Simulation summary

PBEsol gives a neutral phosphorus-on-gallium antisite (next to 3 As and 1 P) in orthorhombic ordered GaP0.125As0.75Sb0.125 in Pmm2, No. 25 (calculated in a cell of 32 atoms) an average displacement of first-nearest-neighbor atoms away from the defect site of 0.050 angstrom and a largest displacement magnitude among host-lattice atoms of 0.179 angstrom.
r2SCAN predicts that a neutral missing yttrium atom in orthorhombic YAlO3 (yttrium aluminum oxide) in Imma, No. 74 (calculated in a cell of 40 atoms) has an average displacement of first-nearest-neighbor atoms away from the defect site of 0.127 angstrom and a largest displacement magnitude among host-lattice atoms of 0.159 angstrom.
r2SCAN gives a neutral zirconium-on-titanium antisite (next to 3 C and 3 N) in rhombohedral Ti2Zr2CN3 in R3m, No. 160 (calculated in a cell of 32 atoms) an average displacement of first-nearest-neighbor atoms away from the defect site of 0.056 angstrom and a largest displacement magnitude among host-lattice atoms of 0.060 angstrom.
PBEsol gives a neutral missing selenium atom in rhombohedral PbSnSe2 (lead tin selenide) in R-3m, No. 166 (calculated in a cell of 28 atoms) an average displacement of first-nearest-neighbor atoms away from the defect site of -0.091 angstrom and a largest displacement magnitude among host-lattice atoms of 0.144 angstrom.
PBEsol gives a neutral missing oxygen atom in cubic Sr2TiNbO6 (strontium titanium niobium oxide) in Fm-3m, No. 225 (calculated in a cell of 30 atoms) an average displacement of first-nearest-neighbor atoms away from the defect site of 0.003 angstrom and a largest displacement magnitude among host-lattice atoms of 0.089 angstrom.
PBEsol gives a neutral missing barium atom (site 1 of 3) in monoclinic Ba3CdF8 (barium cadmium fluoride) in Pm, No. 6 (calculated in a cell of 24 atoms) an average displacement of first-nearest-neighbor atoms away from the defect site of 0.219 angstrom and a largest displacement magnitude among host-lattice atoms of 0.365 angstrom.
r2SCAN predicts that a neutral missing germanium atom (site 2 of 7) in trigonal Ge7Si5 in P3m1, No. 156 (calculated in a cell of 48 atoms) has an average displacement of first-nearest-neighbor atoms away from the defect site of -0.135 angstrom and a largest displacement magnitude among host-lattice atoms of 0.277 angstrom.
PBE predicts that a neutral missing oxygen atom (site 1 of 6) in tetragonal Pb3ZrTi2O9 (lead zirconium titanium oxide) in P4mm, No. 99 (calculated in a cell of 30 atoms) has an average displacement of first-nearest-neighbor atoms away from the defect site of 0.016 angstrom and a largest displacement magnitude among host-lattice atoms of 0.210 angstrom.
LDA gives a neutral Pd-on-Co antisite in CoPdTe4 in P2/m (under -1.6% of biaxial strain in the (001) plane ({10-10} on the underlying hexagonal axes), 24-atom cell) an average displacement of first-nearest-neighbor atoms away from the defect site of 0.145 angstrom and a largest displacement magnitude among host-lattice atoms of 0.160 angstrom.
r2SCAN gives a neutral missing oxygen atom (site 2 of 3) in B-Ta2O5 (calculated in a cell of 28 atoms) an average displacement of first-nearest-neighbor atoms away from the defect site of -0.063 angstrom and a largest displacement magnitude among host-lattice atoms of 0.169 angstrom.
PBEsol predicts that a neutral missing hydrogen atom in inverse perovskite SrLiH3 (calculated in a cell of 40 atoms) has an average displacement of first-nearest-neighbor atoms away from the defect site of 0.012 angstrom and a largest displacement magnitude among host-lattice atoms of 0.036 angstrom.
r2SCAN+D3(BJ) gives a neutral Pt vacancy (next to 1 S, 3 Se and 2 Te) in Pt3TeSSe4 in Cm (27-atom cell) (remark: doubtful: the cell, or its vacuum, may be too small for this result) an average displacement of first-nearest-neighbor atoms away from the defect site of 0.084 angstrom and a largest displacement magnitude among host-lattice atoms of 0.387 angstrom.
PBE predicts that a neutral phosphorus-on-mercury antisite in rhombohedral K4HgP2 (potassium mercury phosphide) in R-3m, No. 166 (calculated in a cell of 28 atoms) has an average displacement of first-nearest-neighbor atoms away from the defect site of -0.489 angstrom and a largest displacement magnitude among host-lattice atoms of 0.912 angstrom.
PBEsol predicts that a neutral missing germanium atom (site 5 of 9) in monoclinic ordered Sn0.1Ge0.9 in Cm, No. 8 (calculated in a cell of 30 atoms) has an average displacement of first-nearest-neighbor atoms away from the defect site of -0.349 angstrom and a largest displacement magnitude among host-lattice atoms of 0.404 angstrom.
rev-vdW-DF2 gives the neutral vacancy in rhombohedral graphite (C) in R-3m, No. 166 ((0001)-oriented, in-plane biaxial strain of -0.75%, supercell size 32 atoms) an average displacement of first-nearest-neighbor atoms away from the defect site of 0.001 angstrom and a largest displacement magnitude among host-lattice atoms of 0.035 angstrom.
r2SCAN predicts that a neutral Te vacancy (site 4 of 4) in CdZnTe2 in P1 (32-atom cell) has an average displacement of first-nearest-neighbor atoms away from the defect site of -0.111 angstrom and a largest displacement magnitude among host-lattice atoms of 0.963 angstrom.